First-principles data

crystal & symmetry & functional & result \\
\hline
tetragonal MoB & I41/amd & r2SCAN meta-GGA & clean-limit λL (r2SCAN, SOC-corrected where applicable) 42 nm; coherence length ξ of the defect-free superconductor from r2SCAN, with any correction for spin-orbit interaction 951 nm; λ⟨ω²⟩ (r2SCAN, with any SOC correction) 666 meV²; Allen-Dynes logarithmic average frequency ωln (r2SCAN, any SOC correction included) 32.0 meV \\
orthorhombic TmNiSi2 & Cmcm & r2SCAN meta-GGA & clean-limit λL (r2SCAN, SOC-corrected where applicable) 47 nm; coherence length ξ of the defect-free superconductor from r2SCAN, with any correction for spin-orbit interaction 2328 nm; λ⟨ω²⟩ (r2SCAN, with any SOC correction) 269 meV²; electron-phonon-coupling-weighted log-average phonon energy 19.8 meV \\
tetragonal LaYIn6 & P4/mmm & r2SCAN meta-GGA & clean-limit λL (r2SCAN, SOC-corrected where applicable) 41 nm; coherence length ξ of the defect-free superconductor from r2SCAN, with any correction for spin-orbit interaction 897 nm; λ⟨ω²⟩ (r2SCAN, with any SOC correction) 73 meV²; Allen-Dynes logarithmic average frequency ωln (r2SCAN, any SOC correction included) 10.4 meV \\
Sc2Si3 & Fdd2 & r2SCAN meta-GGA & clean-limit λL (r2SCAN, SOC-corrected where applicable) 79 nm; coherence length ξ of the defect-free superconductor from r2SCAN, with any correction for spin-orbit interaction 2317 nm; λ⟨ω²⟩ (r2SCAN, with any SOC correction) 295 meV²; electron-phonon-coupling-weighted log-average phonon energy 24.5 meV \\